First-principles data

* orthorhombic nickel germanide (010) (Pnma, #62), film 3.4 angstroms in thickness: PET-OMat-S (machine-learned potential) surface energy per unit area 1.1 J m⁻²
* CuPt-ordered In$_{2}$AsSb (11$\bar{2}$0) (R3m, #160), film 6.7 angstroms in thickness: CHGNet 0.3.0 (machine-learned potential) surface energy per unit area 0.1 J m⁻²